Simulation summary

Crystal & Case & Functional & Remark & Result \\
\hline
amorphous In-Zn oxide (In:Zn = 1:1) & In atom (bonded to 6 O at 2.10 to 2.39 Å), defect-free, quenched sample 6 & r2SCAN with semicore states & such values missed their lab check, which had only other elements; a learned potential made the glass; the sign means little, as η is near 1 & ¹¹⁵In quadrupolar coupling constant C_Q 186 MHz \\
amorphous In-Ga-Zn-O (In:Ga:Zn = 4:1:1) & In atom (bonded to 5 O; to 6 O without the defect; 2.17 Å from the defect) at an O vacancy (charge +2; the missing O was bonded to 4 In; nearest metals In at 2.2 Å, In at 2.4 Å, In at 2.5 Å, In at 2.7 Å and In at 3.6 Å) & HSE06 on r2SCAN geometries & such values missed their lab check, which had only other elements; a learned potential made the glass & ¹¹⁵In quadrupolar coupling constant C_Q 323 MHz \\
amorphous-phase In₂O₃ & In atom (bonded to 6 O; 2.89 Å from the defect) at interstitial H (charge -1; as a hydroxyl; nearest metals In at 2.6 Å, In at 2.7 Å, In at 2.7 Å, In at 2.9 Å and In at 2.9 Å) & HSE06 on r2SCAN geometries & such values missed their lab check, which had only other elements; a learned potential made the glass; metals trap two of the electrons, and in HSE06 such forms are almost never as stable as charge +1; includes a lasting rearrangement of the glass & ¹¹⁵In quadrupolar coupling constant C_Q -265 MHz \\
amorphous In-Ga-Zn oxide (In:Ga:Zn = 2:1:3) & In atom (bonded to 6 O; 2.61 Å from the defect) at interstitial H (charge +1; as a hydroxyl; nearest metals Zn at 2.4 Å, Zn at 2.4 Å, In at 2.5 Å, In at 2.6 Å and In at 2.7 Å) & LAK on r2SCAN geometries & such values missed their lab check, which had only other elements; a learned potential made the glass; the sign means little, as η is near 1 & ¹¹⁵In quadrupolar coupling constant C_Q -134 MHz \\
amorphous In-Ga-Zn-O (In:Ga:Zn = 3:1:1) & In atom (bonded to 4 O at 1.99 to 2.10 Å), defect-free quenched configuration #6 & LAK on r2SCAN geometries & such values missed their lab check, which had only other elements; a learned potential made the glass & ¹¹⁵In quadrupolar coupling constant C_Q -274 MHz \\
amorphous In-Zn oxide (In:Zn = 1:2) & In atom (bonded to 6 O at 2.06 to 2.36 Å), defect-free, quenched sample 5 & LAK on r2SCAN geometries & such values missed their lab check, which had only other elements; a learned potential made the glass; the sign means little, as η is near 1 & ¹¹⁵In quadrupolar coupling constant C_Q 163 MHz \\
amorphous In-Ga oxide (In:Ga = 1:1) & In atom (bonded to 6 O; 2.34 Å from the defect) at an O vacancy (charge 0; the missing O was bonded to 1 In and 2 Ga; nearest metals Ga at 1.5 Å, Ga at 1.7 Å, In at 2.3 Å, In at 3.5 Å and In at 3.6 Å) & LAK on r2SCAN geometries & such values missed their lab check, which had only other elements; a learned potential made the glass & ¹¹⁵In quadrupolar coupling constant C_Q 328 MHz \\
amorphous In-Ga-Zn-O (In:Ga:Zn = 2:3:1) & In atom (bonded to 6 O; 3.26 Å from the defect) at an O vacancy holding two H (charge 0; as two H on metals; the missing O was bonded to 1 In and 2 Ga; nearest metals Ga at 2.0 Å, In at 2.1 Å, Ga at 2.5 Å, In at 3.0 Å and Ga at 3.4 Å) & LAK on r2SCAN geometries & such values missed their lab check, which had only other elements; a learned potential made the glass; the sign means little, as η is near 1 & ¹¹⁵In quadrupolar coupling constant C_Q 180 MHz \\
amorphous ternary oxide containing indium and gallium in a mole ratio of 1 to 2 & In atom (bonded to 5 O; 3.73 Å from the defect) at interstitial H (charge -1; as a hydroxyl; nearest metals Ga at 2.5 Å, Ga at 2.6 Å, In at 2.6 Å, Ga at 2.8 Å and In at 2.8 Å) & LAK on r2SCAN geometries & such values missed their lab check, which had only other elements; a learned potential made the glass; metals trap two of the electrons, and in HSE06 such forms are almost never as stable as charge +1; includes a lasting rearrangement of the glass & ¹¹⁵In quadrupolar coupling constant C_Q 267 MHz \\
amorphous In-Ga-Zn-O (In:Ga:Zn = 3:2:1) & In atom (bonded to 6 O; 3.90 Å from the defect) at an O vacancy (charge 0; the missing O was bonded to 1 In, 1 Ga and 2 Zn; nearest metals Ga at 1.7 Å, Zn at 2.0 Å, In at 2.4 Å, Zn at 2.5 Å and Ga at 3.2 Å) & r²SCAN & such values missed their lab check, which had only other elements; a learned potential made the glass & ¹¹⁵In quadrupolar coupling constant C_Q 290 MHz; EFG asymmetry parameter η 0.43 \\
amorphous In-Ga oxide (In:Ga = 2:1) & In atom (bonded to 6 O at 2.05 to 2.32 Å), defect-free, quenched sample 4 & LAK on r2SCAN geometries & such values missed their lab check, which had only other elements; a learned potential made the glass & ¹¹⁵In quadrupolar coupling constant C_Q -195 MHz \\
amorphous In-Ga oxide (In:Ga = 3:1) & In atom (bonded to 6 O; 3.97 Å from the defect) at an O vacancy (charge 0; the missing O was bonded to 2 In and 1 Ga; nearest metals In at 1.9 Å, In at 2.1 Å, Ga at 2.1 Å, In at 3.4 Å and In at 3.5 Å) & HSE06 on r2SCAN geometries & such values missed their lab check, which had only other elements; a learned potential made the glass; it may ionize in a larger cell & ¹¹⁵In quadrupolar coupling constant C_Q 157 MHz \\
amorphous ternary oxide containing indium and zinc in a mole ratio of 5 to 1 & In atom (bonded to 6 O at 2.06 to 2.61 Å), defect-free quenched configuration #4 & LAK on r2SCAN geometries & such values missed their lab check, which had only other elements; a learned potential made the glass & ¹¹⁵In quadrupolar coupling constant C_Q 148 MHz \\
amorphous In-Ga-Zn-O (In:Ga:Zn = 5:1:6) & In atom (bonded to 5 O and 1 H; to 5 O without the defect; 2.42 Å from the defect) at an O vacancy with one H 2.4 Å away (charge -1; as H on metal; the missing O was bonded to 1 In and 2 Zn; the metals nearest to the vacant site are Zn at 1.5 Å, Zn at 1.6 Å, In at 2.4 Å, Zn at 2.8 Å and Zn at 2.9 Å) & r²SCAN & such values missed their lab check, which had only other elements; a learned potential made the glass; it may ionize in a larger cell; metals trap two of the electrons, and in HSE06 such forms are almost never as stable as charge +1 & ¹¹⁵In quadrupolar coupling constant C_Q -160 MHz; EFG asymmetry parameter η 0.65 \\
amorphous-phase InGaZnO₄ & In atom (bonded to 4 O and 1 H; to 5 O without the defect; 1.98 Å from the defect) at an O vacancy holding one H (charge -1; as H on metal; the missing O was bonded to 1 In, 1 Ga and 1 Zn; nearest metals Ga at 1.7 Å, Zn at 1.7 Å, In at 2.4 Å, Ga at 2.6 Å and In at 2.9 Å) & HSE06 on r2SCAN geometries & such values missed their lab check, which had only other elements; a learned potential made the glass; it may ionize in a larger cell; metals trap two of the electrons, and in HSE06 such forms are almost never as stable as charge +1 & ¹¹⁵In quadrupolar coupling constant C_Q -279 MHz \\
amorphous In-Ga-Zn-O (In:Ga:Zn = 1:2:1) & In atom (bonded to 5 O; 3.28 Å from the defect) at an O vacancy (charge 0; the missing O was bonded to 1 In and 2 Ga; nearest metals Ga at 1.4 Å, Ga at 1.5 Å, In at 3.3 Å, In at 3.4 Å and Ga at 3.5 Å) & LAK on r2SCAN geometries & such values missed their lab check, which had only other elements; a learned potential made the glass; includes a lasting rearrangement of the glass & ¹¹⁵In quadrupolar coupling constant C_Q 240 MHz \\
amorphous In-Ga-Zn-O (In:Ga:Zn = 5:1:3) & In atom (neighbours O at 2.01, 2.09, 2.13, 2.14 and 2.32 Å; nearest metal In at 3.13 Å; 2.61 Å from the defect) at interstitial H (charge +1; as a hydroxyl; nearest metals Zn at 2.6 Å, In at 2.6 Å, In at 2.7 Å, In at 2.7 Å and In at 2.8 Å) & r²SCAN & such values missed their lab check, which had only other elements; a learned potential made the glass & ¹¹⁵In quadrupolar coupling constant C_Q 242 MHz; EFG asymmetry parameter η 0.88 \\
amorphous In-Ga-Zn-O (In:Ga:Zn = 10:1:1) & In atom (bonded to 5 O; 3.54 Å from the defect) at an O vacancy (charge +2; the missing O was bonded to 2 In and 1 Zn; nearest metals Zn at 1.9 Å, In at 2.2 Å, In at 2.3 Å, In at 3.2 Å and In at 3.5 Å) & HSE06 on r2SCAN geometries & such values missed their lab check, which had only other elements; a learned potential made the glass & ¹¹⁵In quadrupolar coupling constant C_Q -185 MHz \\
amorphous In-Zn oxide (In:Zn = 1:5) & In atom (bonded to 4 O and 2 H; to 5 O without the defect; 1.83 Å from the defect) at an O vacancy holding two H (charge 0; as two H on metals; the missing O was bonded to 2 In and 2 Zn; nearest metals Zn at 2.1 Å, Zn at 2.1 Å, In at 2.2 Å, In at 2.8 Å and Zn at 3.2 Å) & LAK on r2SCAN geometries & such values missed their lab check, which had only other elements; a learned potential made the glass & ¹¹⁵In quadrupolar coupling constant C_Q 302 MHz \\
amorphous In-Zn oxide (In:Zn = 2:1) & In atom (bonded to 5 O; 2.94 Å from the defect) at an O vacancy (charge +2; the missing O was bonded to 4 In; nearest metals In at 2.4 Å, In at 2.4 Å, In at 2.7 Å, In at 2.9 Å and Zn at 3.6 Å) & r²SCAN & such values missed their lab check, which had only other elements; a learned potential made the glass & ¹¹⁵In quadrupolar coupling constant C_Q 443 MHz; EFG asymmetry parameter η 0.61 \\